formula  system  theory  remark  result
aqueous SiH₂(SiH₃)–F + H2O reaction (Si–F cleavage, cluster model of Si following a halogen etch)  microsolvated by 3 additional waters, in pure water, associative channel  ωB97M-V/C-PCM//B3LYP-D4  this method missed its lab check; in ωB97M-V/SMD it lies below a neighboring minimum, so is no barrier from that side  Gibbs energy ΔG at 25 °C of transition state 2 (2 hydrogen transfers) referenced to infinitely separated reactants 71.8 kJ/mol; G_rel of TS3 (breaking Si···F bond, 2 H transfers, zero at separated reactants, 25 °C) 74.4 kJ/mol
hydrolytic cleavage of the germanium–oxygen bond of the SiGe model compound GeH₂(SiH₃)-OH by H₃O⁺ in aqueous acid  associative pathway, 3 additional explicit waters, etchant concentration 1 mol/L  PBE0-D3(BJ)/SMD//B3LYP-D4  this method missed its lab check; no saddle was found, so a constrained structure stands in for it  Gibbs free energy of TS2 (Ge–O bond cleavage) relative to the separated reactants at 25 °C 30.6 kJ/mol
aqueous Si–N bond cleavage in Si(NH₂)₂(OH)-NHSiH₃ (Si3N4 cluster model) by H2O with the assistance of H₂SO₄  3 more waters included explicitly, 1 mol dm⁻³ etchant with its components already associated, proceeds associatively  ωB97M-V/SMD//B3LYP-D4  this method missed its lab check; in ωB97M-V/SMD it lies below a neighboring minimum, so is no barrier from that side  G_rel of the 2nd TS (H transfer, 25 °C, reference: reactants at infinite separation) -61.4 kJ/mol; TS4 Gibbs energy ΔG referenced to the separate reactants at 25 °C (transfer of hydrogen) -54.1 kJ/mol
the aqueous cleavage of the Si-Si bond of Si(SiH3)2(OH)-SiH3 (a cluster model of silicon) by HF2⁻  3 further explicit waters, etchant at 1 mol/L, associative path  DLPNO-CCSD(T)/CBS//B3LYP-D4 plus ωB97M-V/SMD solvation  this method missed its lab check; no saddle was found, so a constrained structure stands in for it  ΔG(separated reactants → TS2) for Si–Si bond cleavage at 25 °C 85.2 kJ/mol